{"compound": "amorphous In-Ga mixed oxide with a molar In-to-Ga ratio of 1:2", "system": "O atom (bonded to 1 In and 2 Ga; 3.09 Å from the defect) at an O vacancy holding two H (charge +2; as one H on metal and a hydroxyl; the missing O was bonded to 2 In and 1 Ga; nearest metals Ga at 1.9 Å, In at 2.7 Å, Ga at 3.0 Å, Ga at 3.2 Å and In at 3.4 Å)", "method": "r²SCAN", "remark": "not checked against measurements; a learned potential made the glass; without the cell's charged background, about 0.2 eV higher per unit of positive charge; with the core hole its sign may differ", "O 1s binding energy shift in the initial-state approximation, relative to the O mean in the pristine film [eV]": -0.24, "initial-state O 1s core-level shift (CLS) from the same atom's binding energy in the pristine structure [eV]": 0.26}
{"compound": "copper dialuminide (CuAl2)", "space_group": "I4/mcm", "system": "vacancy-mediated migration of Re, substituting for Al, as a complex with a vacant Al site", "method": "RPBE on r2SCAN geometries", "remark": "not checked against measurements", "solute–vacancy binding enthalpy at 0 K (positive when the pair is bound) [eV]": 0.18}
{"compound": "amorphous In-Ga-Zn oxide (In:Ga:Zn = 3:2:1)", "system": "O atom (bonded to 1 In and 2 Ga; to 2 In and 2 Ga without the defect; 2.54 Å from the defect) at an O vacancy (charge +2; the missing O was bonded to 1 In, 1 Ga and 2 Zn; nearest metals In at 2.2 Å, Zn at 2.3 Å, Ga at 2.5 Å, Zn at 2.6 Å and In at 3.6 Å)", "method": "r²SCAN", "remark": "not checked against measurements; a learned potential made the glass; includes a lasting rearrangement of the glass; without the cell's charged background, about 0.2 eV higher per unit of positive charge; with the core hole its sign may differ", "O 1s binding energy shift in the initial-state approximation, relative to the O mean in the pristine film [eV]": 0.88, "initial-state O 1s core-level shift (CLS) from the same atom's binding energy in the pristine structure [eV]": 0.64}
{"compound": "SiH2Cl–H bond-breaking step SiH3Cl* → SiH2Cl* + H* on Si-terminated NiSi2(111) with 1.7 PF3 nm⁻² preadsorbed", "system": "surface cell area 1.15 nm²", "method": "harmonic transition-state theory on optB88-vdW//rev-vdW-DF2", "remark": "the same calculation in rev-vdW-DF2 missed its lab check on clean surfaces' barriers; an adsorbed state may be short-lived", "log10 of the reverse rate constant in s⁻¹ at 300 °C, per site at unit coverages": -0.7}
{"compound": "gaseous SnH2(tBu)", "system": "name: (tert-butyl)dihydridotin", "method": "G0W0@ωB97X-D3(BJ)//ωB97X-D3(BJ)", "remark": "not checked against measurements", "ionization energy of occupied level 7, counted from the highest, degenerate levels grouped [eV]": 13.3, "ionization energy of occupied level 8, counted from the highest, degenerate levels grouped [eV]": 13.8, "ionization energy of occupied level 9, counted from the highest, degenerate levels grouped [eV]": 14.5, "ionization energy of occupied level 10, counted from the highest, degenerate levels grouped [eV]": 14.9, "ionization energy of occupied level 11, counted from the highest, degenerate levels grouped [eV]": 15.2, "ionization energy of occupied level 12, counted from the highest, degenerate levels grouped [eV]": 16.4}
{"compound": "clean Cu(100)", "system": "gain peak (mostly the antisymmetric C-H stretch of CH3 bonded to Si; the lower in wavenumber of 2 such) in the infrared difference spectrum (after less before, reacting groups only, field normal to the surface, 20 cm-1 line width) of the step SiMe3(NMe2) → SiMe3* + NMe2*, cell area 1.0 nm²", "method": "r2SCAN+rVV10", "remark": "such values missed their lab check in r2SCAN+rVV10; the product may have lower forms", "band position (harmonic approximation) [cm^-1]": 3037}
{"compound": "Sc dissolved interstitially in amorphous silicon nitride SiN:H with 20% H", "system": "EF = (E_VBM + E_CBM)/2", "method": "DD-PBE0 on r2SCAN geometries", "remark": "not checked against measurements; the glass is a bond-switching model; the guest binds to a flaw of the glass in some cells", "preferred charge state [e]": 1}
{"compound": "amorphous In-Ga mixed oxide with a molar In-to-Ga ratio of 3:1", "system": "O atom (of those within 4 Å) whose 1s level changes most at an O vacancy (charge +2)", "method": "HSE06 ΔSCF on r2SCAN geometries", "remark": "not checked against measurements; a learned potential made the glass; some sites aren't minima in HSE06; some sites include a lasting rearrangement of the glass", "intersite spread in the chemical shift of the O 1s photoelectron binding energy (1σ, 35 sites) [eV]": 0.42}
{"compound": "the reaction SiBr2I* → SiBrI* + Br* on Mo/Si-terminated tetragonal MoSi2(110)", "method": "harmonic transition-state theory on rev-vdW-DF2", "remark": "this method missed its lab check on barriers", "log10 of the forward rate constant in s⁻¹ at 200 °C": 11.7, "log10 of the forward rate constant in s⁻¹ at 300 °C": 11.9, "log10 of the forward rate constant in s⁻¹ at 400 °C": 11.9, "log10 of the reverse rate constant in s⁻¹ at 300 °C, per site at unit coverages": 9.1}
{"compound": "Cl-doped γ-InSe (space group R3m), 2% Cl on the Se sublattice, 3.4×10²⁰ cm⁻³", "system": "layered bulk, periodic neutral impurities, site with 3 In neighbors in the layer's upper half (z), cell held at the host r2SCAN+rVV10 lattice, SOC neglected", "method": "r2SCAN on r2SCAN+rVV10 geometries", "remark": "the same calculation in HSE06 missed its lab check", "Burstein–Moss shift ΔEBM (undoped host, rigid bands, same electron concentration) [eV]": 0.831, "optical mass for the same number of electrons added to the frozen bands of the undoped host [m_e]": 0.314, "unscreened plasma energy Ep for an equal density of conduction electrons in the frozen band structure of the undoped crystal [eV]": 1.22}
{"compound": "reaction Ti(N(CH3)2)4* + H* → Ti(N(CH3)2)3* + HN(CH3)2* on Si/Ti-terminated C54-TiSi2(131) (axes a < b < c)", "method": "optB88-vdW//rev-vdW-DF2", "remark": "this method puts whole depositions too far uphill", "reaction energy at infinite separation of the adsorbed species [eV]": -1.79}
{"compound": "clean Mo(110)", "system": "Ti atom (bonded to 4 O) of intact adsorbed Ti(OiPr)4, θ = 0.65 nm⁻²", "method": "r2SCAN ΔSCF on r2SCAN+rVV10 geometries", "remark": "not checked against measurements; less sure for a transition metal in a compound", "core-level Ti 2p3/2 binding-energy shift (relative to Ti bonded to 4 O in gaseous Ti(OiPr)4, after adding the adsorbate-free surface's work function) [eV]": -2.16, "initial-state part of the Ti 2p3/2 shift (relative to Ti bonded to 4 O in gaseous Ti(OiPr)4, after adding the adsorbate-free surface's work function) [eV]": 1.40, "final-state (screening) part of the Ti 2p3/2 shift (relative to Ti bonded to 4 O in gaseous Ti(OiPr)4, after adding the adsorbate-free surface's work function) [eV]": -3.56}
{"compound": "reaction Ru(cymene)(tmm)* → Ru(cyclo[C(C(CH3)2)CHCHC(CH3)CHCH])(tmm)* + H* on Ru(0001) precovered with 7.5 NH per nm²", "system": "1.59 nm² cell, cymene: p-cymene, tmm: trimethylenemethane", "method": "rev-vdW-DF2", "remark": "this method missed its lab check on clean surfaces' barriers; the layer has a lower arrangement that the search missed", "intrinsic activation energy of the surface step, from the adsorbed reactant [eV]": 1.00}
{"compound": "interstitial H in amorphous In-Hf oxide (In:Hf = 5:1)", "method": "r²SCAN", "remark": "a learned potential made the glass; not checked against measurements; some of its traps are shallow in r2SCAN, and may ionise in a larger cell", "σ[E(OH + 2 adjacent trapped e⁻) − E(hydride)] across sites for q = -1 [eV]": 0.43}
{"compound": "H3PO4-mediated water attack that cleaves the Si–O bond of Si(CH3)2(OH)-OH (a molecular model of a low-κ organosilicate) in aqueous solution", "system": "explicit solvation by 3 extra waters, 1 molar etchant, direct channel, not via an adduct", "method": "PBE0-D3(BJ)/SMD//B3LYP-D4", "remark": "this method missed its lab check", "ΔG(separated reactants → reactant complex) at 25 °C [kJ mol⁻¹]": 1.8, "G_rel(TS) referenced to separated reactants, Si-O bond making, Si-O bond breaking plus H transfer, 25 °C [kJ mol⁻¹]": 87.2, "G_rel of the product complex (25 °C, reference: infinitely separated reactants) [kJ mol⁻¹]": 9.3}
{"compound": "amorphous In-Zn mixed oxide with a molar In-to-Zn ratio of 5:1", "system": "O atom (bonded to 3 In; 3.37 Å from the defect) at an O vacancy (charge 0; the missing O was bonded to 3 In; nearest metals In at 1.5 Å, In at 1.9 Å, In at 2.7 Å, In at 2.8 Å and Zn at 2.9 Å)", "method": "r²SCAN", "remark": "not checked against measurements; a learned potential made the glass; with the core hole its sign may differ", "O 1s binding energy shift in the initial-state approximation, relative to the O mean in the pristine film [eV]": -0.28, "initial-state O 1s core-level shift (CLS) from the same atom's binding energy in the pristine structure [eV]": 0.38}
{"compound": "polar orthorhombic (Pca21) Hf0.5Zr0.5O2", "system": "(011) film at 0% biaxial strain, one quasi-random Hf16Zr16O64 cell, uniform polarization reversal with oxygen crossing the cation planes, through Pbcm", "method": "GGA-PBEsol", "remark": "not checked against measurements", "switching barrier Eb [meV per formula unit]": 155.0, "spontaneous polarization Ps (half the switched charge along c) [μC/cm2]": 66.9}
{"compound": "uncoated beta-Ga2O3(010)", "system": "ordered monolayer of the amine C12H27N (R-NH2 → RNH2*, R = dodecyl), 2.91 molecules per square nanometre, with 2 in the computational cell", "method": "BEEF-vdW on rev-vdW-DF2 geometries", "remark": "this kind of calculation missed its lab check; such changes were mostly too negative; includes a rearrangement of the surface", "surface-dipole contribution to the work function change on coating (vacuum-level step, no band bending) [eV]": -1.86}
{"compound": "the gas-phase ligand exchange Ti(CH3)2Cp2 + AlH3 → TiH(CH3)2Cp + AlH2Cp", "method": "ωB97X-D3(BJ)", "reacting Ti-C bond length in reactant 1 [Å]": 2.36, "Mayer bond order of the first reactant's reacting titanium–carbon bond": 1.91, "atomic charge of Ti in the first reactant from Hirshfeld population analysis [e]": 0.34, "second reactant's reacting Al–H bond length [Å]": 1.59, "second-reactant Mayer bond order for the Al–H bond that undergoes reaction": 0.95, "Al Hirshfeld charge (reactant 2) [e]": 0.49}
{"compound": "pseudomorphic Si0.5Ge0.5/Si(001)", "system": "Si atom (bonded to 2 Ge at 2.39 Å and 1 Si at 2.48 Å; 2.0 Å from the defect's centre; 4.9 Å into the Si0.5Ge0.5 from the interface) at a Si vacancy (charge 0; 3.5 Å into the Si0.5Ge0.5 from the interface) in a stack", "method": "HSE06 ΔSCF", "remark": "atoms' shifts narrowly missed their lab check; one small model of the interface; the frozen core made Si's shifts 12% too large in test molecules", "Si 2p core-level shift relative to the same atom in the defect-free structure [eV]": 0.14}
{"compound": "initially bare α-Al2O3(0001), after replacing 10.2 O per nm² by S", "system": "reaction O(surface) + 1/2 S2(g) → S(surface) + 1/2 O2(g), 1.37 nm² surface cell", "method": "HSE06//r2SCAN+rVV10", "remark": "not checked against measurements; a rebuilt layer, which a real surface needn't reach", "integral reaction energy at this coverage, averaged from zero coverage [eV]": 2.38}
{"compound": "zinc telluride (ZnTe)", "system": "Co_Zn center, M_tot = 3 μ_B at q = 0, M_tot = 2 μ_B at q = -1", "method": "DD-r2SCAN", "remark": "such values missed their lab check", "vertical PL energy, conduction band electron captured by the defect at q = 0 [eV]": 0.70, "Franck-Condon photoionization energy for electron release from charge -1 [eV]": 1.02, "vertical photoluminescence energy for hole capture at charge -1 [eV]": 1.47, "vertical optical ionization energy, hole to the valence band, initial charge state 0 [eV]": 1.79}
{"compound": "zircon (ZrSiO4)", "system": "Ir_Si center", "method": "r2SCAN with HSE06 band edges", "remark": "spin-orbit coupling matters here, and is left out; less sure for a partly filled d or f shell; an unsure finite-size correction; the host's gap may be too narrow", "charge-state transition level (4-/5-) referenced to the VBM [eV]": 5.73, "charge-state transition level (4-/5-) under the CBM [eV]": 0.72}
{"compound": "trinickel silicide (Ni3Si)", "space_group": "Pm-3m", "system": "solute Pd atoms, chemical potentials bounded by the elemental phases or spontaneous vacancy formation, competing compounds not considered", "method": "optB86b-vdW on r2SCAN geometries", "remark": "the same calculation in r2SCAN missed its lab check; this route is in doubt", "equilibrium Ea for Ni-vacancy-assisted diffusion from the ground-state site, Ni-rich [eV]": 2.49, "activation energy for Ni-vacancy-mediated diffusion at equilibrium under Si-rich conditions, referenced to the most stable site [eV]": 1.88}
{"compound": "zircon-type hafnium(IV) silicate", "system": "Se_O center", "method": "r2SCAN with HSE06 band edges", "ZPL energy for electron capture by the +1 charge state [eV]": 5.06, "relaxation energy for electron capture in charge state +1 [eV]": 0.88, "mean phonon energy ħω for electron capture at q = +1 [meV]": 70, "lower limit of the Huang-Rhys parameter for electron capture at q = +1": 12.5, "classical electron capture barrier ΔEb (initial charge +1) [eV]": 4.98, "PL band width W(300 K) for electron capture by the +1 state [eV]": 0.62}
{"compound": "cubic Y2O3", "space_group": "Ia-3", "system": "N on O's site next to a vacancy of Y, charge -3, spin 1/2, on the Y site with 6 O at a mean 2.28 Å, about C1 symmetry, nucleus: N with 3 Y at 2.22 to 2.31 Å, part of the defect and with the most spin", "method": "r2SCAN on HSE06 geometries", "remark": "in a test radical the isotropic part was over 25% off the all-electron value", "¹⁴N Fermi contact hyperfine constant [MHz]": 40.0, "nitrogen-14 anisotropic hyperfine parameter (A∥ − a)/2 [MHz]": 36.3}
{"compound": "protolytic elimination of HCl from SiCl3I + HI to form SiCl2I2 in the gas phase", "method": "ωB97X-D3(BJ)", "new Si–I bond length in the first product [Å]": 2.39, "Mayer bond index for the Si-I bond formed in the first product": 1.23, "Hirshfeld partial charge on the Si atom of the first product [e]": 0.24, "length of the newly formed H–Cl bond in the second product [Å]": 1.28, "Mayer bond index for the H-Cl bond formed in the second product": 0.99}
{"compound": "the reaction AlH(CH3)2* + NiCl2* → AlH(CH3)2Cl* + NiCl* on Al-terminated NiAl(100)", "method": "rev-vdW-DF2", "remark": "this method puts whole depositions too far uphill; a bond is so stretched that an adsorbate may be little more than its pieces", "reaction energy at infinite separation of the adsorbed species [eV]": 0.01}
{"compound": "the reaction Rh(acac)(cod)* → Rh(cyclo[CH2CH2CHCHCH2CHCHCH])(acac)* + H* on Rh(111) precovered with 4.5 C2H5 per nm²", "system": "1.57 nm² cell, acac: acetylacetonate, cod: 1,5-cyclooctadiene", "method": "harmonic transition-state theory on r2SCAN+rVV10//rev-vdW-DF2", "remark": "the same calculation in rev-vdW-DF2 missed its lab check on clean surfaces' barriers; the slab's lower magnetic state isn't used; may be too fast, as any rise to the separated fragments isn't counted", "log10 of the forward rate constant in s⁻¹ at 200 °C": 6.0, "log10 of the forward rate constant in s⁻¹ at 300 °C": 7.2, "log10 of the forward rate constant in s⁻¹ at 400 °C": 8.0}
{"compound": "aqueous reaction with reactants CH3C(O)OOH and SiH3(OH) and products CH3COOH and SiH2(OH)2", "system": "undissociated solutes at 1 mol L⁻¹ in pure water, no explicit solvent molecules", "method": "r2SCAN-D4/SMD//B3LYP-D4", "remark": "checked against only a few measurements", "ΔG of reaction (25 °C) [kJ mol⁻¹]": -432.1}
{"compound": "Ni2Al3", "space_group": "P-3m1", "system": "vacancy-mediated migration of Cd, substituting for Al, as a complex with a vacant Al site", "method": "r²SCAN", "remark": "not checked against measurements; an upper bound; activation energies built on it missed their lab check", "Em in the (001) plane [eV]": 1.10, "upper bound on the 3D migration barrier [eV]": 1.57, "energy of the highest solute–vacancy exchange transition state above the lowest-energy solute–vacancy pair [eV]": 0.57}
{"compound": "insertion B(CH3)3(g) + GeH2(g) → CH3B(CH3)GeH2CH3(g)", "method": "ωB97M-V//ωB97X-D3(BJ)", "ΔHr(T = 298 K) [kJ mol⁻¹]": -117.7, "Gibbs free energy of the products relative to the reactants at 100 °C and 1 bar [kJ mol⁻¹]": -65.5, "Gibbs free energy of the products relative to the reactants at 200 °C and 1 bar [kJ mol⁻¹]": -51.7, "Gibbs free energy of the products relative to the reactants at 300 °C and 1 bar [kJ mol⁻¹]": -38.2, "Gibbs free energy of the products relative to the reactants at 400 °C and 1 bar [kJ mol⁻¹]": -24.9}